Simulation summary

Task: estimate the HSE06 on r2SCAN geometries result for an O atom (bonded to 2 Ga and 1 Zn; 2.87 Å from the defect) at an O vacancy holding one H (charge +1; as H on metal; the missing O was bonded to 2 In, 1 Ga and 1 Zn; nearest metals Ga at 2.0 Å, In at 2.0 Å, In at 2.5 Å, Zn at 2.8 Å and Zn at 3.5 Å) in low-density amorphous InGaZnO4 (4.75 g/cm³) (remark: such values missed their lab check; a learned potential made the glass).
Answer: ¹⁷O C_Q 5.09 MHz